DFT results

| Compound | Symmetry | Method | Calculated E$_g$ [eV] |
|---|---|---|---|
| monoclinic Na$_3$ScCr$_2$S$_6$ (sodium scandium chromium sulfide) | No. 12 | r2SCAN meta-GGA | 2.01 |
| RbK2MnCl6 | P21/c, no. 14 | r2SCAN+U+rVV10 | 0.73 |
| triclinic Nb$_8$O$_{56}$P$_{15}$ | No. 1 | HSE06 hybrid DFT | 1.26 |
| Rb2Pt2RhS4 | Fmmm | HSE06 hybrid DFT | 0.71 |
| monoclinic Bi$_2$Sb$_3$ (bismuth antimonide) | No. 8 | r2SCAN+rVV10 | 0.00 |
| rhombohedral Bi$_2$Pb$_3$Po$_2$S$_4$ | No. 166 | HSE06 hybrid DFT | 0.66 |
| tetragonal YFeO$_4$ (yttrium iron oxide) | No. 141 | HSE06 hybrid DFT | 1.56 |
| triclinic C$_{12}$H$_{10}$O$_4$S$_2$ | No. 2 | r2SCAN+rVV10 | 2.17 |
| tetragonal Fr-K-Ga compound Fr$_2$KGa$_9$ | No. 119 | HSE06 hybrid DFT | 0.51 |
| orthorhombic FrCeAuS$_3$ (francium cerium gold sulfide) | No. 63 | HSE06 hybrid DFT | 1.71 |
| Hf3Ni3Sb4 | I-43d | HSE06 hybrid DFT | 0.77 |
| tetragonal Ca$_2$PdPt$_3$Ge$_4$ (calcium palladium platinum germanide) | No. 115 | r2SCAN meta-GGA | 0.00 |
| tetragonal Sr$_4$Al$_6$MoO$_{16}$ (strontium aluminum molybdenum oxide) | No. 119 | HSE06 hybrid DFT | 5.09 |
| Cs2CaZnF6 | P-3m1 | HSE06 hybrid DFT | 7.38 |
| orthorhombic AlFeO$_3$ | - | HSE06 hybrid DFT | 3.64 |
| RbCeCoF6 | Imma, no. 74 | HSE06 hybrid DFT | 4.39 |